First-principles data

Within DFT-PBE, BeZn3Hg3S7 [R3m] is found to have an orientationally averaged effective hole mass (harmonic average) of 0.289 m_0.

Within DFT-PBE, CoAl4 [#68] is found to have a V/N of 16.6 Å³/atom.

Within optB88-vdW, Hg2AsBr [#156] is found to have an electronic DOS in a window of about ±0.2 eV centered on the Fermi energy of 0.153 states/eV per atom, an average band velocity magnitude at EF of 3.311 10⁵ m/s, a Hill shear modulus of 3.65 GPa, an aggregate Young's modulus Y (VRH) of 10.48 GPa, a c11 of 46.63 GPa and a c12 of 36.04 GPa.

Within DFT-PBEsol, Si2GeO6 [#21] ((100) plane strained biaxially by +3%, remaining dimensions unchanged) is found to have an average distance from each atom to its closest neighbor of 1.660 angstrom.